Simulation summary

compound & space group & system & functional & remark & result \\
\hline
TaIr & Pmma & r2SCAN structure, axes b < c < a & hybrid DFT (HSE06) & - & ballistic-limit conductance per cross-sectional area, current crossing the (001) plane 0.707 ×10¹⁵ S/m²; ballistic-limit conductance per cross-sectional area, current crossing the (100) plane 0.610 ×10¹⁵ S/m²; ballistic-limit conductance per cross-sectional area, current crossing the (010) plane 0.955 ×10¹⁵ S/m²; ballistic-limit conductance per cross-sectional area, current crossing the (110) plane 0.953 ×10¹⁵ S/m²; ballistic-limit conductance per cross-sectional area, current crossing the (101) plane 0.707 ×10¹⁵ S/m²; ballistic-limit conductance per cross-sectional area, current crossing the (011) plane 0.957 ×10¹⁵ S/m² \\
ε-AuSn$_2$ & - & r2SCAN-relaxed structure, a < b < c & DFT (PBEsol) & - & ballistic-limit conductance per cross-sectional area, current crossing the (001) plane 0.257 ×10¹⁵ S/m²; ballistic-limit conductance per cross-sectional area, current crossing the (100) plane 0.341 ×10¹⁵ S/m²; ballistic-limit conductance per cross-sectional area, current crossing the (010) plane 0.338 ×10¹⁵ S/m²; ballistic-limit conductance per cross-sectional area, current crossing the (110) plane 0.342 ×10¹⁵ S/m²; ballistic-limit conductance per cross-sectional area, current crossing the (101) plane 0.328 ×10¹⁵ S/m²; ballistic-limit conductance per cross-sectional area, current crossing the (011) plane 0.318 ×10¹⁵ S/m² \\
Ag$_3$O & No. 162 & geometry optimized at the r²SCAN level & LAK & it has a gap, or nearly one, in some functional, so may be no metal & ballistic-limit conductance per cross-sectional area, current crossing the (0001) plane 0.0704 ×10¹⁵ S/m²; ballistic-limit conductance per cross-sectional area, current crossing the (10$\bar{1}$0) plane 0.0630 ×10¹⁵ S/m²; ballistic-limit conductance per cross-sectional area, current crossing the (11$\bar{2}$0) plane 0.0627 ×10¹⁵ S/m²; ballistic-limit conductance per cross-sectional area, current crossing the (10$\bar{1}$1) plane 0.0661 ×10¹⁵ S/m² \\
LuRh3C & Pm-3m & r2SCAN structure & r2SCAN with spin–orbit coupling & - & ballistic-limit conductance per cross-sectional area, current crossing the (001) plane 0.0699 ×10¹⁵ S/m²; ballistic-limit conductance per cross-sectional area, current crossing the (110) plane 0.0614 ×10¹⁵ S/m²; ballistic-limit conductance per cross-sectional area, current crossing the (111) plane 0.0617 ×10¹⁵ S/m² \\